DFT results

PBE gives CdZnSeTe in R3m a lattice parameter along the a axis of 4.368 Å, a cell parameter along the c axis of 21.36 Å, a calculated density of 5.425 g/cm^3, a mean nearest-neighbour (NN) spacing of 2.578 Å, a shortest Te nearest-neighbour distance of 2.673 Å and a maximum first-shell bond length around tellurium of 2.845 Å.
PBE gives Cd4Mn2Se3Te3 in No. 6 a lattice parameter along the a axis of 7.748 Å, a lattice parameter b of 4.480 Å, a cell parameter along the c axis of 10.89 Å, a calculated density of 5.182 g/cm^3, a mean nearest-neighbour (NN) spacing of 2.678 Å and a conventional unit cell angle β of 90.11 deg.
PBE+U predicts that Gd4PrCo6Hg11 in No. 65 has a lattice parameter along the a axis of 14.51 Å, a lattice parameter b of 14.78 Å and a cell parameter along the c axis of 4.352 Å.
PBE gives AgFeOSe in No. 160 a lattice parameter along the a axis of 3.217 Å, a cell parameter along the c axis of 20.29 Å, a calculated density of 7.084 g/cm^3 and a mean nearest-neighbour (NN) spacing of 2.338 Å.
PBE predicts that Zn3S2Se in No. 156 has a lattice parameter along the a axis of 3.915 Å, a cell parameter along the c axis of 19.23 Å, a calculated density of 4.414 g/cm^3 and a mean nearest-neighbour (NN) spacing of 2.381 Å.
PBEsol predicts that VTiTaC3 in I4mm has a lattice parameter along the a axis of 3.048 Å, a cell parameter along the c axis of 12.86 Å, a calculated density of 8.774 g/cm^3, a mean nearest-neighbour (NN) spacing of 2.088 Å, a shortest Ti nearest-neighbour distance of 2.071 Å and a maximum first-shell bond length around titanium of 2.214 Å.
PBE predicts that YPb2TaO6 in No. 123 (under an applied pressure of 8 GPa) has a lattice parameter along the a axis of 4.150 Å, a cell parameter along the c axis of 8.289 Å, a calculated density of 9.077 g/cm^3, a mean nearest-neighbour (NN) spacing of 2.174 Å, a shortest Ta nearest-neighbour distance of 1.927 Å and a maximum first-shell bond length around tantalum of 2.075 Å.
PBEsol predicts that Ag2PdPbO4 in I-4m2 (at 3 GPa) has a lattice parameter along the a axis of 4.544 Å, a cell parameter along the c axis of 10.07 Å, a calculated density of 9.478 g/cm^3, a mean nearest-neighbour (NN) spacing of 2.186 Å, a shortest Pd nearest-neighbour distance of 2.001 Å and a maximum first-shell bond length around palladium of 2.001 Å.
PBEsol predicts that FeNi in No. 166 has a lattice parameter along the a axis of 2.472 Å, a cell parameter along the c axis of 12.21 Å, a calculated density of 8.830 g/cm^3, a mean nearest-neighbour (NN) spacing of 2.472 Å and a shortest distance between nickel and a neighbouring atom of 2.472 Å. Experimentally, FeNi (tetrataenite, P4/mmm) has a density of 8.275 g/cm³ (calculated from cell).
PBE+D3(BJ) predicts that Cd2Ti2P3Cl3 in C2/m (at 6 GPa) has a lattice parameter along the a axis of 16.20 Å, a lattice parameter b of 3.464 Å, a cell parameter along the c axis of 6.526 Å, a calculated density of 4.762 g/cm^3, a mean nearest-neighbour (NN) spacing of 2.450 Å and a shortest P nearest-neighbour distance of 2.356 Å.
PBE gives NaNbOH3 in No. 2 a lattice parameter along the a axis of 4.869 Å, a lattice parameter b of 5.147 Å, a cell parameter along the c axis of 5.886 Å, a calculated density of 3.129 g/cm^3 and a mean nearest-neighbour (NN) spacing of 1.962 Å.
PBEsol gives Pt5Rh3 in No. 139 (-0.5% (001) biaxial strain) a lattice parameter along the a axis of 5.445 Å, a cell parameter along the c axis of 7.768 Å, a calculated density of 18.52 g/cm^3, a mean nearest-neighbour (NN) spacing of 2.722 Å, a shortest Pt nearest-neighbour distance of 2.722 Å and a maximum first-shell bond length around platinum of 2.734 Å.
PBE gives TiTaRuCo in No. 99 (+1% (110) biaxial strain) a lattice parameter along the a axis of 3.081 Å, a cell parameter along the c axis of 6.239 Å, a calculated density of 10.90 g/cm^3, a mean nearest-neighbour (NN) spacing of 2.638 Å, a shortest Ta nearest-neighbour distance of 2.667 Å and a maximum first-shell bond length around tantalum of 3.202 Å.
PBEsol predicts that Pd in Fm-3m has a lattice parameter along the a axis of 3.875 Å, a calculated density of 12.15 g/cm^3 and a mean nearest-neighbour (NN) spacing of 2.740 Å. As measured, Pd (Fm-3m) has a = 3.888 Å (fcc) and a density of 11.97 g/cm³ (fcc).
r2SCAN gives ZrCo6Ge3Si3 in P-6m2 a lattice parameter along the a axis of 4.944 Å, a cell parameter along the c axis of 7.601 Å, a calculated density of 7.708 g/cm^3, a mean nearest-neighbour (NN) spacing of 2.378 Å, a shortest Zr nearest-neighbour distance of 2.610 Å and a maximum first-shell bond length around zirconium of 3.143 Å.
r2SCAN gives Zn2SeTe in Pm (-2.25% biaxial strain in the (001) plane) a lattice parameter along the a axis of 7.042 Å, a lattice parameter b of 4.079 Å, a cell parameter along the c axis of 10.33 Å, a calculated density of 5.665 g/cm^3, a mean nearest-neighbour (NN) spacing of 2.479 Å and a shortest Te nearest-neighbour distance of 2.581 Å.
PBE predicts that TiIrO4 in No. 119 (uniaxial [110] strain of +1%) has a lattice parameter along the a axis of 3.869 Å, a cell parameter along the c axis of 9.828 Å, a calculated density of 6.865 g/cm^3, a mean nearest-neighbour (NN) spacing of 1.981 Å, a shortest Ir nearest-neighbour distance of 1.984 Å and a maximum first-shell bond length around iridium of 2.049 Å.
r2SCAN predicts that Cu6ZnBi in No. 25 has a lattice parameter along the a axis of 4.209 Å, a lattice parameter b of 5.743 Å, a cell parameter along the c axis of 4.605 Å, a calculated density of 9.782 g/cm^3, a mean nearest-neighbour (NN) spacing of 2.543 Å and a shortest Cu nearest-neighbour distance of 2.448 Å.
PBEsol predicts that SrCa3O4 in R-3m has a lattice parameter along the a axis of 3.439 Å, a cell parameter along the c axis of 33.77 Å, a calculated density of 3.915 g/cm^3 and a mean nearest-neighbour (NN) spacing of 2.422 Å.
PBE gives BVSi2 in No. 160 (under an applied pressure of 4 GPa) a lattice parameter along the a axis of 2.981 Å, a cell parameter along the c axis of 18.96 Å, a calculated density of 4.028 g/cm^3, a mean nearest-neighbour (NN) spacing of 2.211 Å, a shortest B nearest-neighbour distance of 2.083 Å and a maximum first-shell bond length around boron of 2.134 Å.
PBEsol gives wurtzite zinc selenide in No. 186 (+1% (0001) biaxial strain) a lattice parameter along the a axis of 4.019 Å, a cell parameter along the c axis of 6.500 Å, a calculated density of 5.272 g/cm^3, a mean nearest-neighbour (NN) spacing of 2.449 Å, a shortest Zn nearest-neighbour distance of 2.449 Å and a maximum first-shell bond length around zinc of 2.455 Å. Experimentally, unstrained ZnSe (wurtzite, P63mc) has a = 3.98, c = 6.53 Å and a density of 5.266 g/cm³.
PBEsol predicts that Mg3Pd3As4 in P-43m has a lattice parameter along the a axis of 5.930 Å, a calculated density of 5.510 g/cm^3, a mean nearest-neighbour (NN) spacing of 2.545 Å, a shortest Mg nearest-neighbour distance of 2.768 Å and a maximum first-shell bond length around magnesium of 2.965 Å.
PBE predicts that Be2YN2Cl in No. 187 (+0.8% (0001) biaxial strain) has a lattice parameter along the a axis of 3.149 Å, a cell parameter along the c axis of 8.424 Å, a calculated density of 3.911 g/cm^3, a mean nearest-neighbour (NN) spacing of 2.023 Å, a shortest Y nearest-neighbour distance of 2.381 Å and a maximum first-shell bond length around yttrium of 2.381 Å.
PBE+D3(BJ) predicts that W2Mo2S7Se in No. 156 (-1% (0001) biaxial strain) has a lattice parameter along the a axis of 3.134 Å, a cell parameter along the c axis of 24.46 Å, a calculated density of 6.888 g/cm^3, a mean nearest-neighbour (NN) spacing of 2.408 Å, a shortest S nearest-neighbour distance of 2.387 Å and a maximum first-shell bond length around sulfur of 2.404 Å.